Simulation summary

Calculations on an O atom (bonded to 1 In and 2 Ga; 3.07 Å from the defect) at an O vacancy holding one H (charge +1; as H on metal; the missing O was bonded to 1 Ga and 2 Zn; nearest metals Ga at 1.5 Å, Zn at 2.0 Å, Zn at 2.6 Å, Ga at 2.9 Å and Ga at 2.9 Å) in amorphous InGaZnO4 (cooled at 3 K/ps) with LAK on r2SCAN geometries (remark: such values missed their lab check; a learned potential made the glass; includes a lasting rearrangement of the glass) yield a quadrupole coupling C_Q of ¹⁷O of 5.48 MHz.